compound & system & functional & remark & result \\
\hline
adlayer of Cp on Al-terminated γ-TiAl(110) & supercell area of 1.37 nm² & optB88-vdW//rev-vdW-DF2 & not checked against measurements; the surface itself rearranges & integral formation energy per adsorbate at 5.1 nm⁻², CH$_4$(g)/H$_2$(g) references 5.80 eV \\
an adlayer of OH on N/Ti-terminated TiN(100) & 1.07 nm² cell & r²SCAN+rVV10//rev-vdW-DF2 & not checked against measurements & integral formation energy per adsorbate at 0.9 nm⁻², H$_2$O(g)/H$_2$(g) references -1.13 eV; integral formation energy per adsorbate at 3.7 nm⁻², H$_2$O(g)/H$_2$(g) references -1.27 eV; integral formation energy per adsorbate at 5.6 nm⁻², H$_2$O(g)/H$_2$(g) references -1.25 eV; integral formation energy per adsorbate at 7.5 nm⁻², H$_2$O(g)/H$_2$(g) references -1.23 eV; integral formation energy per adsorbate at 9.3 nm⁻², H$_2$O(g)/H$_2$(g) references -1.22 eV; integral formation energy per adsorbate at 11.2 nm⁻², H$_2$O(g)/H$_2$(g) references -1.19 eV \\
O-covered Al$_3$Sc(111) surface with Al/Sc termination (atomic O adlayer) & supercell area of 1.16 nm² & optB88-vdW//rev-vdW-DF2 & not checked against measurements; lies above a mixture of thinner and denser layers in rev-vdW-DF2 & integral formation energy per adsorbate at 3.4 nm⁻², referred to gaseous O$_2$ -4.81 eV; integral formation energy per adsorbate at 6.9 nm⁻², referred to gaseous O$_2$ -4.83 eV; integral formation energy per adsorbate at 10.3 nm⁻², referred to gaseous O$_2$ -4.89 eV \\
adsorbed layer of P atoms on Co(0001) & supercell area of 0.85 nm² & RPBE//rev-vdW-DF2 & not checked against measurements & integral formation energy per adsorbate at 14.1 nm⁻², PH$_3$(g)/H$_2$(g) references -0.57 eV; integral formation energy per adsorbate at 16.5 nm⁻², PH$_3$(g)/H$_2$(g) references -0.44 eV; integral formation energy per adsorbate at 18.8 nm⁻², PH$_3$(g)/H$_2$(g) references -0.34 eV \\
adsorbed layer of H atoms on Mo(111) & supercell area of 1.2 nm² & optB88-vdW//rev-vdW-DF2 & - & integral formation energy per adsorbate at 17.5 nm⁻², referred to gaseous H$_2$ -0.42 eV \\
adsorbed layer of Al atoms on Rh(211) & supercell area of 1.07 nm² & r²SCAN+rVV10//rev-vdW-DF2 & not checked against measurements; the slab's lower magnetic state isn't used & mean formation energy per adsorbate under Al-rich conditions (μ_Al of the bulk solid) at 0.9 nm⁻² -2.21 eV; mean formation energy per adsorbate under Al-rich conditions (μ_Al of the bulk solid) at 3.7 nm⁻² -2.21 eV; mean formation energy per adsorbate under Al-rich conditions (μ_Al of the bulk solid) at 5.6 nm⁻² -2.17 eV; mean formation energy per adsorbate under Al-rich conditions (μ_Al of the bulk solid) at 7.5 nm⁻² -1.99 eV; mean formation energy per adsorbate under Al-rich conditions (μ_Al of the bulk solid) at 11.2 nm⁻² -1.77 eV; mean formation energy per adsorbate under Al-rich conditions (μ_Al of the bulk solid) at 15.0 nm⁻² -1.37 eV \\
adsorbed layer of N atoms on Ru(0001) & supercell area of 1.02 nm² & RPBE//rev-vdW-DF2 & - & integral formation energy per adsorbate at 13.8 nm⁻², referred to gaseous N$_2$ 0.43 eV; integral formation energy per adsorbate at 15.7 nm⁻², referred to gaseous N$_2$ 0.66 eV \\
adsorbed atomic silicon on Si-terminated TaSi$_2$(10$\bar{1}$2) & supercell area of 1.53 nm² & optB88-vdW//rev-vdW-DF2 & not checked against measurements; lies above a mixture of thinner and denser layers in rev-vdW-DF2 & integral formation energy per adsorbate at 2.0 nm⁻², SiH$_4$(g)/H$_2$(g) references -0.21 eV \\
an adlayer of atomic Br on Al-terminated Al3Ta(110) & 1.4 nm² cell & RPBE//rev-vdW-DF2 & not checked against measurements; the surface itself rearranges; lies above a mixture of thinner and denser layers in rev-vdW-DF2 & integral formation energy per adsorbate at 7.2 nm⁻², referred to gaseous Br$_2$ -1.52 eV \\
CH-covered Si-terminated PtSi(011) (cell axes b < a < c) & supercell area of 1.58 nm² & r²SCAN+rVV10//rev-vdW-DF2 & not checked against measurements; the surface itself rearranges; may be too high, as it was run without spin; the thin slab's top layer has slid & integral formation energy per adsorbate at 10.8 nm⁻², CH$_4$(g)/H$_2$(g) references 2.09 eV \\
CN-covered Ir(111) & supercell area of 1.03 nm² & optB88-vdW//rev-vdW-DF2 & - & mean formation energy per adsorbate at 1.0 per nm², referenced to CH$_4$(g), NH$_3$(g) and H$_2$(g) 2.37 eV; mean formation energy per adsorbate at 1.9 per nm², referenced to CH$_4$(g), NH$_3$(g) and H$_2$(g) 2.37 eV; mean formation energy per adsorbate at 3.9 per nm², referenced to CH$_4$(g), NH$_3$(g) and H$_2$(g) 2.41 eV; mean formation energy per adsorbate at 5.8 per nm², referenced to CH$_4$(g), NH$_3$(g) and H$_2$(g) 2.46 eV; mean formation energy per adsorbate at 6.8 per nm², referenced to CH$_4$(g), NH$_3$(g) and H$_2$(g) 2.51 eV; mean formation energy per adsorbate at 7.8 per nm², referenced to CH$_4$(g), NH$_3$(g) and H$_2$(g) 2.59 eV \\
an adlayer of atomic N on Al/Ni-terminated NiAl(110) & 0.94 nm² cell & rev-vdW-DF2 & not checked against measurements; the surface itself rearranges; at best metastable in rev-vdW-DF2; may be far too high, as forms that rebuild the surface were set aside & integral formation energy per adsorbate at 14.9 nm⁻², referred to gaseous N$_2$ 0.07 eV \\
SiH adsorbed on Ru/Si-terminated CsCl-type RuSi(110) & supercell area of 0.97 nm² & optB88-vdW//rev-vdW-DF2 & not checked against measurements; at best metastable in rev-vdW-DF2 & integral formation energy per adsorbate at 9.3 nm⁻², SiH$_4$(g)/H$_2$(g) references -0.44 eV \\
CHC overlayer on IrAl(110) with both Al and Ir exposed & supercell area of 1.02 nm² & RPBE//rev-vdW-DF2 & not checked against measurements & integral formation energy per adsorbate at 1.0 nm⁻², CH$_4$(g)/H$_2$(g) references 3.54 eV; integral formation energy per adsorbate at 2.0 nm⁻², CH$_4$(g)/H$_2$(g) references 3.63 eV; integral formation energy per adsorbate at 2.9 nm⁻², CH$_4$(g)/H$_2$(g) references 3.65 eV; integral formation energy per adsorbate at 3.9 nm⁻², CH$_4$(g)/H$_2$(g) references 3.78 eV; integral formation energy per adsorbate at 4.9 nm⁻², CH$_4$(g)/H$_2$(g) references 3.83 eV; integral formation energy per adsorbate at 5.9 nm⁻², CH$_4$(g)/H$_2$(g) references 3.86 eV \\
CHC/NiSi$_2$(111) adlayer system with Si termination & supercell area of 1.15 nm² & r²SCAN+rVV10//rev-vdW-DF2 & not checked against measurements; the surface itself rearranges & integral formation energy per adsorbate at 6.1 nm⁻², CH$_4$(g)/H$_2$(g) references 3.83 eV; integral formation energy per adsorbate at 7.8 nm⁻², CH$_4$(g)/H$_2$(g) references 3.90 eV; integral formation energy per adsorbate at 8.7 nm⁻², CH$_4$(g)/H$_2$(g) references 3.95 eV; integral formation energy per adsorbate at 13.0 nm⁻², CH$_4$(g)/H$_2$(g) references 4.25 eV \\
layer of atomic oxygen adsorbed on the nitrogen-terminated (10$\bar{1}$1) face of ε-TaN & supercell area of 1.12 nm² & RPBE//rev-vdW-DF2 & not checked against measurements; the surface itself rearranges; at best metastable in rev-vdW-DF2; may be far too high, as forms that rebuild the surface were set aside & integral formation energy per adsorbate at 21.4 nm⁻², referred to gaseous O$_2$ -1.83 eV \\